Q: What does r²SCAN give for calcium ruthenium oxide (Ca3RuO6) [C2/m, #12] (on the lattice of Ba3RuO6) (remark: doubtful: a control may not isolate what it is meant to, or may not be quite as described)?
A: The electronic DOS in a window of about ±0.2 eV centered on the Fermi energy is 0.375 states/eV per atom.

Q: What does rev-vdW-DF2+SOC give for manganese iron germanide (MnFeGe) [Pmmn, #59] (at 4 GPa)?
A: The electronic DOS in a window of about ±0.2 eV centered on the Fermi energy is 0.616 states/eV per atom, the largest single-site spin moment (m_max) is 2.760 μB and the maximum absolute m_orb over all atomic sites is 0.062 μB.

Q: What does GGA-PBEsol give for AlAs2GaN4 [I-4, #82]?
A: The electronic DOS in a window of about ±0.2 eV centered on the Fermi energy is 0.250 states/eV per atom.

Task: estimate the LAK result for Cs2AgGeBr5Cl [I4mm].
Answer: electronic DOS in a window of about ±0.2 eV centered on the Fermi energy 0.135 states/eV per atom